{"formula": "P4S3Se3", "sg": "Cm", "case": "(001) in-plane biaxial strain of -1.2%", "xc": "PBE+D3(BJ)", "atomic volume [Å3/atom]": 19.5}